Simulation summary

Calculations on P at the Cu Σ11 (113) symmetric tilt GB with [1-10] tilt axis (fcc) (most stable site, one solute atom per 0.85 nm²) with DFT (r2SCAN) yield a nearest Cu neighbor distance of the P solute of 2.35 Å, a Bader charge on the P solute atom of -0.55 e and a volume of the Voronoi polyhedron around the P solute of 11.6 Å^3.